YZr3N4 (space group Pm-3m) | HSE | density of states within about 0.4 eV of the Fermi level: 0.240 states/eV per atom
cubic TiMoMn₄ (space group #216), neutral manganese-on-titanium antisite defect (MnTi), periodic cell with 24 atoms | HSE | density of states within about 0.4 eV of the Fermi level: 0.421 states/eV per atom | spin polarisation near the Fermi level: 21.90 % | net spin moment of the cell: 30.02 μB | largest spin moment on one atom: 3.777 μB
monoclinic La₃Co₂Sn₇ (space group #10), neutral interstitial oxygen atom (Oᵢ), periodic cell with 24 atoms | HSE | density of states within about 0.4 eV of the Fermi level: 0.437 states/eV per atom
monoclinic MgLaNi₂Si₂ (space group #12) | HSE | density of states within about 0.4 eV of the Fermi level: 0.465 states/eV per atom
cubic MoC (space group Fm-3m) | r²SCAN | density of states within about 0.4 eV of the Fermi level: 0.603 states/eV per atom
tetragonal ordered Mo₂.₅W₀.₅Si (space group #115) | r²SCAN-L | density of states within about 0.4 eV of the Fermi level: 0.485 states/eV per atom | energy of mixing from Mo3Si and W3Si in the Pm-3n structure: -1.222 meV/atom
tetragonal SrMg₄Pd₂ (space group #136), neutral magnesium-on-palladium antisite defect (MgPd), periodic cell with 28 atoms | r²SCAN+SOC | density of states within about 0.4 eV of the Fermi level: 0.405 states/eV per atom
monoclinic La₆GeTe₅ (space group #12) | vdW-DF | density of states within about 0.4 eV of the Fermi level: 0.609 states/eV per atom
monoclinic In₂Al₂N₃Sb (space group #6), oxygen dopant on a nitrogen site (ON) (site 3 of 6), 1-in-12 replacement | HSE | density of states within about 0.4 eV of the Fermi level: 0.093 states/eV per atom
trigonal Sr₃Si₅ (space group #157), neutral interstitial helium atom (Heᵢ), periodic cell with 24 atoms | r²SCAN+SOC | density of states within about 0.4 eV of the Fermi level: 0.267 states/eV per atom
rhombohedral MnFe₃Ni₃ (space group #160), cobalt dopant on a nickel site (CoNi) (site 1 of 3), 16.7% Co doping | GGA-PBEsol (remark: doubtful) | density of states within about 0.4 eV of the Fermi level: 1.461 states/eV per atom | spin polarisation near the Fermi level: -17.89 % | net spin moment of the cell: 9.28 μB | largest spin moment on one atom: 1.571 μB
trigonal W₂MoAl₃N₆ (space group #156), neutral vacant tungsten site (VW) (site 1 of 2), periodic cell with 48 atoms | GGA-PBEsol (remark: doubtful: the cells may differ in a second way, such as a distortion that only some of them made, so their differences needn't come from the stated change) | density of states within about 0.4 eV of the Fermi level: 0.400 states/eV per atom | net spin moment of the cell: 0.000 μB | largest spin moment on one atom: 0.000 μB